Computed values

## monoclinic hafnium oxide in P2₁/c, defect pair of a substitutional tungsten impurity at the hafnium site and a substitutional carbon impurity at the oxygen site
HSE06 results
remark: the host may rearrange around C_O–W_Hf(+4); C_O–W_Hf can rearrange into a lower defect
binding energy (positive if they attract) (C_O(+3) + W_Hf(+1) → C_O–W_Hf(+4)): 0.47 eV

## monoclinic gallium oxide, defect pair of a substitutional zinc impurity at the gallium site and a substitutional magnesium impurity at the gallium site
HSE06 results
remark: the host may rearrange around Mg_Ga–Zn_Ga(+1)
binding energy (positive if they attract) (Fermi level at the host's own trapped hole's level): 0.25 eV